According to DFT (PBEsol), Ag4ZrTe3S [No. 8] has a bulk modulus of 48 GPa. According to hybrid DFT (HSE06), NbRu2 [No. 227] has a bulk modulus of 291 GPa.